| formula | space group | functional | share of the equilibrium shape on its main form of face [%] |
|---|---|---|---|
| AsSe2 | C2 | r2SCAN+rVV10 | 50 |